DFT results

According to HSE06 + SOC, CB electrons in O6 Sr1 Te1 Ti1 (space group P312, No. 149) has a thermoelectric power at 600 K and a carrier density of 1e+18 cm⁻³ of -590 μV/K, a thermoelectric power at 600 K and a carrier density of 1e+19 cm⁻³ of -392 μV/K, a thermoelectric power at 600 K and a carrier density of 1e+20 cm⁻³ of -206 μV/K and a thermoelectric power at 600 K and a carrier density of 1e+21 cm⁻³ of -67 μV/K. At the HSE06 + SOC level, holes in SrLaAuO3 (space group Cmcm) shows a thermoelectric power at 600 K and a carrier density of 1e+18 cm⁻³ of 746 μV/K, a thermoelectric power at 600 K and a carrier density of 1e+19 cm⁻³ of 548 μV/K, a thermoelectric power at 600 K and a carrier density of 1e+20 cm⁻³ of 351 μV/K and a thermoelectric power at 600 K and a carrier density of 1e+21 cm⁻³ of 163 μV/K. At the r²SCAN + SOC level, CB electrons in Cd1 Hg1 Se2 (space group P3m1, No. 156) (remark: The undoped crystal's own electrons and holes change the coefficient by 10 μV/K or more up to 10¹⁸ per cm³ at 600 K and up to 10¹⁹ at 900 K, and the second set's often at heavier doping and lower temperature too. Those values hang on the gap, and on giving electrons and holes the same relaxation time. r2SCAN usually makes a gap too narrow. HSE06 gives these bands a gap of 0.47 eV) shows a thermoelectric power at 600 K and a carrier density of 1e+18 cm⁻³ of -104 μV/K and a thermoelectric power at 600 K and a carrier density of 1e+19 cm⁻³ of -78 μV/K. According to r²SCAN + SOC, CB electrons in C1 Ca2 F2 N2 (space group P-3m1, No. 164) has a thermoelectric power at 600 K and a carrier density of 1e+18 cm⁻³ of -544 μV/K, a thermoelectric power at 600 K and a carrier density of 1e+19 cm⁻³ of -347 μV/K, a thermoelectric power at 600 K and a carrier density of 1e+20 cm⁻³ of -165 μV/K and a thermoelectric power at 600 K and a carrier density of 1e+21 cm⁻³ of -39 μV/K. According to r²SCAN + SOC, CB electrons in Be(H2PO2)2 (beryllium phosphinate) (space group P41212, No. 92) has a thermoelectric power at 600 K and a carrier density of 1e+18 cm⁻³ of -774 μV/K, a thermoelectric power at 600 K and a carrier density of 1e+19 cm⁻³ of -575 μV/K, a thermoelectric power at 600 K and a carrier density of 1e+20 cm⁻³ of -378 μV/K and a thermoelectric power at 600 K and a carrier density of 1e+21 cm⁻³ of -184 μV/K. According to HSE06 + SOC, hole carriers in V2O5 (divanadium pentoxide) (space group Cc, No. 9) has a thermoelectric power at 600 K and a carrier density of 1e+18 cm⁻³ of 752 μV/K, a thermoelectric power at 600 K and a carrier density of 1e+19 cm⁻³ of 554 μV/K, a thermoelectric power at 600 K and a carrier density of 1e+20 cm⁻³ of 356 μV/K and a thermoelectric power at 600 K and a carrier density of 1e+21 cm⁻³ of 164 μV/K. At the r²SCAN + SOC level, CB electrons in S2 Te1 Zn3 (space group Cc, No. 9) shows a thermoelectric power at 600 K and a carrier density of 1e+18 cm⁻³ of -355 μV/K, a thermoelectric power at 600 K and a carrier density of 1e+19 cm⁻³ of -172 μV/K and a thermoelectric power at 600 K and a carrier density of 1e+20 cm⁻³ of -54 μV/K. At the r²SCAN + SOC level, electrons in AcBr3 (space group P63/m) shows a thermoelectric power at 600 K and a carrier density of 1e+18 cm⁻³ of -550 μV/K, a thermoelectric power at 600 K and a carrier density of 1e+19 cm⁻³ of -353 μV/K, a thermoelectric power at 600 K and a carrier density of 1e+20 cm⁻³ of -169 μV/K and a thermoelectric power at 600 K and a carrier density of 1e+21 cm⁻³ of -52 μV/K. According to HSE06 + SOC, hole carriers in olivine-type Ca2GeS4 has a thermoelectric power at 600 K and a carrier density of 1e+18 cm⁻³ of 725 μV/K, a thermoelectric power at 600 K and a carrier density of 1e+19 cm⁻³ of 527 μV/K, a thermoelectric power at 600 K and a carrier density of 1e+20 cm⁻³ of 330 μV/K and a thermoelectric power at 600 K and a carrier density of 1e+21 cm⁻³ of 141 μV/K. According to HSE06 + SOC, CB electrons in keatite (silicon(IV) oxide) (space group P43212, No. 96) has a thermoelectric power at 600 K and a carrier density of 1e+18 cm⁻³ of -499 μV/K, a thermoelectric power at 600 K and a carrier density of 1e+19 cm⁻³ of -303 μV/K and a thermoelectric power at 600 K and a carrier density of 1e+20 cm⁻³ of -129 μV/K. According to HSE06 + SOC, electrons in CuGaSiSe4 (space group I-4) has a thermoelectric power at 600 K and a carrier density of 1e+18 cm⁻³ of -432 μV/K, a thermoelectric power at 600 K and a carrier density of 1e+19 cm⁻³ of -248 μV/K, a thermoelectric power at 600 K and a carrier density of 1e+20 cm⁻³ of -133 μV/K and a thermoelectric power at 600 K and a carrier density of 1e+21 cm⁻³ of -73 μV/K. At the r²SCAN + SOC level, holes in Ca3Te2Se (space group Immm) shows a thermoelectric power at 600 K and a carrier density of 1e+18 cm⁻³ of 507 μV/K, a thermoelectric power at 600 K and a carrier density of 1e+19 cm⁻³ of 314 μV/K, a thermoelectric power at 600 K and a carrier density of 1e+20 cm⁻³ of 156 μV/K and a thermoelectric power at 600 K and a carrier density of 1e+21 cm⁻³ of 54 μV/K.